Computed values

revTPSS predicts that thallium arsenic selenide (Tl3AsSe3) (R3m) has a formation energy of -0.3 eV/atom. HSEsol predicts that bismuth tantalate (BiTaO4) (Pnna) has a formation energy of -2.3 eV/atom. r²SCAN predicts that C14 HfAl2 (P6_3/mmc) has a formation energy of -0.5 eV/atom. r²SCAN gives D022 titanium trialuminide a formation energy of -0.4 eV/atom. In the lab, it shows a formation enthalpy of -34 kcal/mol, or -0.369 eV/atom. r²SCAN+D4 gives Ga2 Ge1 S6 Sn1 (Fdd2) a formation energy of -0.6 eV/atom. r²SCAN+D4 gives alpha-BeCl2 (Ibam) a formation energy of -1.7 eV/atom. In experiments on it, the formation enthalpy is -494 kJ/mol (SiS2 type). vdW-DF2 gives zircon-type lutetium orthovanadate a formation energy of -3.3 eV/atom. MS2 predicts that 1T-zirconium diselenide (P-3m1) has a formation energy of -1.4 eV/atom. vdW-DF3-opt2 predicts that mullite-type BiMn2O5 has a formation energy of -1.8 eV/atom. LAK gives RbSc(SeO3)2 (P63mc) a formation energy of -1.9 eV/atom. optB86b-vdW predicts that CsCl-type cesium auride has a formation energy of -0.4 eV/atom. r²SCAN gives Ag2 Lu1 (I4/mmm) a formation energy of -0.3 eV/atom.